Computed values

| crystal | symmetry | case | method | surface energy per unit area [J/m2] |
|---|---|---|---|---|
| Cu2Sb | P4/nmm | (101) surface, ending in Sb over Cu | r²SCAN | 0.9 |
| IrAl3 | P63/mmc | (10-10) surface, ending in half a plane of Al over IrAl2 | r²SCAN | 1.3 |
| AuScO2(01-15) slab | R-3m | terminated by a half-occupied layer of Au, with O beneath | r²SCAN | 1.1 |
| HfTi4Bi4(310) slab | I4/m | Bi-terminated, with Ti, Bi and Ti beneath | r²SCAN | 0.6 |
| Li2Ta4O11(10-14) slab | R-3c | terminated by O (out of TaO2), with Li, TaO (out of TaO2) and O beneath | r²SCAN | 1.1 |
| ScNb4C4 | I4/m | (110) surface, ending in half a plane of Sc over NbC | r²SCAN | 2.5 |
| 2-manganese tetraphosphide(010) slab | - | P-terminated, with P and Mn beneath | r²SCAN | 1.0 |
| La2MgO4(001) slab | Cmce | terminated by a half-occupied layer of O, with O beneath | r²SCAN | 1.1 |
| Eu2SiN3(001) slab | Cmce | N-terminated, with Eu beneath | r²SCAN | 1.5 |
| BaMnFeF7 | P21/c | (010) surface, ending in F over F and Mn | r2SCAN+U | 0.6 |
| LaNi2Si(10-14) slab | R-3m | Ni-terminated, with LaSi beneath | r²SCAN | 1.3 |
| YCoSi2(001) slab | Cmcm | YCoSi2-terminated, with YCoSi2 beneath | r²SCAN | 1.6 |